At the r2SCAN (VASP) level, Si on Au's site at the coherent twin boundary on (111) in Au [Fm-3m] (remark: not checked against measurements) shows a segregation energy at the site closest to the fault plane (negative = bound) of -0.022 eV.
According to HSE06 on r2SCAN geometries (VASP), Zr substituting for B at the (111) coherent twin boundary in BP [F-43m] (a rotation twin, charge +1) (remark: not checked against measurements; uncertain by about 0.005 eV from the potential step across the fault) has a dopant segregation energy at the site closest to the fault plane, taken from the side of the polar fault with the lower dopant energy, negative values meaning segregation is favored of 0.245 eV and a dopant segregation energy at the most favorable site near the fault, taken from the side of the polar fault with the lower dopant energy, negative values meaning segregation is favored of -0.071 eV.